crystal; space group; system; theory; remark; result
reaction in which HF in water splits the Si–N bond of SiF-NH at one vertex of a Si₄(NH)₆ cage mimicking silicon nitride (all other vertices bearing H); -; microsolvated by 3 extra waters, 1 mol/L etchant, associative route; PBE0-D3(BJ)/SMD//B3LYP-D4; "this method missed its lab check; the change with temperature is unreliable; ωB97M-V's Si-N barriers are far below those from measured etch rates"; log10 k (Eyring, per bond, k in s⁻¹, 80 °C, 1 M etchant) 6.1
SiH₄ on Si(100)(2×1) with a single NH₂ and a single H on each dimer, the NH₂ groups aligned on one side of the row; -; molecular adsorbate, areal density 0.85 nm⁻²; RPA@PBEsol//r2SCAN+rVV10; not checked against measurements; Ead (negative values indicate attraction to the surface) -0.13 eV
a shorted capacitor of polar (Pca21) Hf0.5Zr0.5O2 (111) between Ru(0001) electrodes; -; 8 cation planes thick, ordered alloy, hcp Ru strained to fit the film, abrupt single-domain model, polarization counted from cubic fluorite, at the interface that the polarization points toward; r2SCAN+rVV10; not checked against measurements; "surface density of contacts between the film's O and the electrode's Ru 6.6 per nm²; minimum distance between O in the film and Ru in the electrode 2.04 Å; mean contact distance between the film's oxygen and the electrode's ruthenium atoms 2.09 Å; surface density of contacts between the film's Zr and the electrode's Ru 17.7 per nm²; minimum distance between Zr in the film and Ru in the electrode 2.95 Å; mean contact distance between the film's zirconium and the electrode's ruthenium atoms 3.40 Å"
adsorbed WF₆ on TMS-capped α-cristobalite SiO₂(101), 2.4 O-TMS/nm² and 2.4 OH/nm²; -; molecular adsorbate, areal density 0.61 nm⁻²; r2SCAN+rVV10; one of several forms of this termination; "surface deformation energy 0.10 eV; adsorbate preparation energy 0.01 eV; interaction energy (E_int) of the distorted fragments, adsorbate and surface -0.48 eV; dispersion component of the adsorption energy from the nonlocal correlation functional -0.38 eV"
a parallel bilayer of WS2 in AbA BcB stacking; -; at -4% biaxial strain, sites lettered from the bottom, anions in capitals; rev-vdW-DF2 with spin-orbit coupling; not checked against measurements; computed energy gap 1.21 eV
amorphous MoO₃ slab with a surface OH density of 4.1 per nm², modeling the native oxide on molybdenum; -; reaction O-H* + HfCp2Me2 → O-Hf(C5H5)2Me* + CH4 (HfCp2Me2 = bis(cyclopentadienyl)dimethylhafnium), at a gas pressure of 10 Pa, in a 1.46 nm² simulation cell; transition-state theory on HSE06-D3(BJ)//r2SCAN+rVV10; "r2SCAN+rVV10 missed its lab check on sticking probabilities; an upper limit; from a constrained structure, not a true saddle; one patch of a glass that a learned potential made; with estimated vibrations"; log10 of the rate constant from the adsorbed state in s⁻¹ at 250 °C 4.3
the reaction Mo(C6H6)2(g) + 24 H2O(g) → Mo(s) + 12 CO2(g) + 30 H2(g); -; -; optB88-vdW//rev-vdW-DF2; this method missed its lab check, putting depositions too far uphill; "reaction energy (electronic) 8.31 eV; Gibbs free energy of reaction at 200 °C and 1 bar partial pressure of each gas -5.53 eV; Gibbs free energy of reaction at 300 °C and 1 bar partial pressure of each gas -7.33 eV; Gibbs free energy of reaction at 400 °C and 1 bar partial pressure of each gas -9.21 eV"
amorphous InGaZnO4; -; "O atom (neighbours Zn at 1.95 Å (which has 5 O), Zn at 2.00 Å (4 O), In at 2.05 Å (6 O); 3.69 Å from the defect) at an O vacancy holding one H (charge -1; as H on metal; the missing O was bonded to 1 In and 2 Zn; nearest metals Zn at 1.9 Å, In at 2.2 Å, Zn at 2.4 Å, Ga at 3.0 Å and Zn at 3.5 Å)"; r2SCAN ΔSCF; "not checked against measurements; a learned potential made the glass; metals trap two of the electrons, and in HSE06 such forms are almost never as stable as charge +1; without the cell's charged background, about 0.2 eV higher per unit of positive charge"; O 1s chemical shift in binding energy, referenced to the average of all O sites in the defect-free film -1.09 eV
bare Ru(0001); -; "HfCl4 adsorbed on a full inhibitor layer of 3-hexyne (bound by hexyne → C6H9* + ½ H2; 3.2 per nm²), 1.57 nm² cell, gas at 10 Pa"; transition-state theory on r2SCAN+rVV10; "not checked against measurements; with estimated vibrations"; log₁₀ of the equilibrium fractional surface coverage of the undissociated molecule at 250 °C, reactions excluded -8.8
alpha-tellurium dioxide; P4₁2₁2; interstitial Cl atom; r2SCAN with HSE06 band edges; "a lower state may be missing; the host's gap may be too narrow"; "(−/+) charge transition level above the VBM 1.49 eV; (−/+) charge transition level below the CBM 2.68 eV"
gaseous LuH2; -; name: lutetium dihydride; ωB97M-V//ωB97X-D3(BJ); not checked against measurements; "VIE 6.46 eV; adiabatic ionisation potential (AIP) 6.39 eV; EA_vert 0.83 eV; adiabatic electron affinity 0.92 eV; VDE (anion) 1.00 eV"
(Be, Si) co-doped layered hexagonal AlN with 12.5% Be and 12.5% Si on the cation sites, layers held flat; -; σ = 0, single SQS configuration, Al₃₆Be₆Si₆N₄₈; r2SCAN+rVV10; -; "unit-cell volume per cation site 18.68 Å³; c/a axial ratio 1.288"